When monoclinic Co2 Ni1 in Cm (+3% uniaxial strain along [001]) is calculated with vdW-DF-cx, the net magnetic moment is 1.30 μB/atom.